DFT results

At the r²SCAN level, ordered Al₀.₈In₀.₂N [R3̄m] shows a mean electron mass of 0.54 electron masses.
According to PBE, RbNiCl3 [P63/mmc] (-2.25% biaxial strain in the (0001) plane, other dimensions held) (remark: doubtful) has a mean electron mass of 3.01 electron masses.
At the r²SCAN level, AlIn₂As₂Sb [Imm2] shows a mean electron mass of 0.05 electron masses.
At the r²SCAN+D3(BJ)-ATM level, Hf₂CaSrO₆ [Cmmm] shows a mean electron mass of 0.53 electron masses.
According to PBE+D3(BJ), GaBP₂ [P3m1] (+0.8% isotropic strain within the (0001) plane) has a mean electron mass of 0.33 electron masses.
At the LDA level, Sn3CdO4 [C2/m] (remark: doubtful: it relaxed to a cell whose proportions differ from the given one's by over 8%) shows a mean electron mass of 0.61 electron masses.
At the PBEsol level, ordered W₀.₅Mo₀.₅O₃ [P2₁] (remark: doubtful) shows a mean electron mass of 0.47 electron masses.
According to GFN1-xTB (tight binding), TiSi₂N₄ [R3m] (remark: doubtful) has a mean electron mass of 4.54 electron masses.